Relaxed structures from a DFT study of interstitial Mn in Bi3SbTe6 (R-3m)

They can include metastable forms and reference structures, such as a clean host or a free molecule. Learned potentials proposed many of the starting structures, and made any amorphous part.

A periodic cell (Bi18MnSb6Te36, charge +1, net moment 4 μB), relaxed in DD-RSH-CAM with forces of up to 0.13 eV/Å left:
61
Lattice="-4.3691 -2.5225 -10.4233 8.7383 5.045 -10.4233 0 -15.1351 0" pbc="T T T"
Sb 4.411 -7.599 -18.796
Bi 4.371 -0.027 -18.784
Te 2.122 -13.896 -17.107
Te 4.418 -10.027 -17.145
Te 2.288 -6.347 -17.115
Te 4.394 -2.53 -17.029
Te 4.36 -12.57 -14.264
Te 0.079 -5.029 -14.281
Te 0.022 -12.684 -14.203
Te 2.264 -8.769 -14.205
Te 6.574 -8.828 -14.248
Te 4.438 -5.125 -14.238
Te 2.184 -1.201 -14.224
Te 6.633 -1.227 -14.138
Bi 2.277 -3.755 -12.553
Bi -2.157 -11.396 -12.489
Bi 2.21 -11.312 -12.511
Bi 6.558 -11.316 -12.515
Bi 0.07 -7.509 -12.503
Sb 4.396 -7.543 -12.471
Bi 6.626 -3.856 -12.496
Bi -2.044 -3.749 -12.467
Sb 0.051 0.027 -12.484
Bi 4.364 0.08 -12.477
Te -2.138 -13.881 -10.474
Te 2.203 -13.848 -10.458
Te 4.416 -10.086 -10.47
Te 2.277 -6.318 -10.509
Te 6.633 -6.338 -10.488
Te -4.318 -2.543 -10.464
Te 0.068 -2.529 -10.458
Te 4.423 -2.511 -10.466
Te -4.34 -10.088 -10.438
Te 0.009 -10.071 -10.444
Te -2.163 -6.298 -10.412
Te 6.581 1.271 -10.427
Sb 0.134 -5.073 -8.568
Bi 2.278 -8.857 -8.466
Bi 4.508 -5.096 -8.47
Bi -0.007 -12.63 -8.41
Sb 4.373 -12.597 -8.367
Bi -2.213 -8.858 -8.412
Bi 6.575 -8.858 -8.414
Bi -2.138 -1.262 -8.414
Bi 2.212 -1.175 -8.444
Bi 6.587 -1.248 -8.387
Te 0.075 -7.556 -6.767
Te 2.239 -3.809 -6.811
Te -2.215 -11.398 -6.668
Te 2.257 -11.367 -6.704
Te 4.413 -7.57 -6.67
Te 4.405 0.085 -6.685
Te 0.035 0.001 -6.639
Te -2.352 -3.659 -6.548
Mn -0.049 -4.991 -5.338
Te 0.049 -10.111 -3.857
Te 2.333 1.274 -3.794
Te 2.138 -6.264 -3.733
Te 0.058 -2.585 -3.702
Bi 0.058 -12.648 -2.133
Sb 0.037 -5.031 -1.814
